First-principles data

DFT (PBEsol) predicts that Sr2ZrRuO6 (space group I4/m) (-3% biaxial strain in the (001) plane) has a spin polarisation near the Fermi level of -91.43 %, a largest spin moment on one atom of 1.374 μB, an energy relative to the unstrained cell of 25.66 meV/atom and a mean in-plane stress, positive in tension of -10.63 GPa.